RbCrF3 [C2/c] by r2SCAN+U → magnetic moment 0.80 μB per atom
Sr2HfO4 [P21/c] by HSE06 → calculated minimum direct energy gap 5.68 eV
Cr2CuAu [P4/mmm] by GGA-PBE → E_form 0.10 eV atom⁻¹
Ti3RhC2 [P63/mmc] by r²SCAN → E_form -0.90 eV atom⁻¹
SrPdHfTe3 [Cmcm] by r2SCAN+rVV10 → magnetic moment 0.00 μB per atom
CaMnF5 [C2/c] by GGA-PBE → mass per unit volume 2.84 g/cm³, E_hull (compound itself excluded from the hull) 54 meV atom⁻¹, E_coh 4.69 eV atom⁻¹
1T-Sc2CCl2 by r2SCAN+rVV10 → calculated minimum direct energy gap 1.41 eV
Rb2PdSe6 [P-4] by r2SCAN+rVV10 → mass per unit volume 4.59 g/cm³, E_hull (compound itself excluded from the hull) 86 meV atom⁻¹, E_coh 3.05 eV atom⁻¹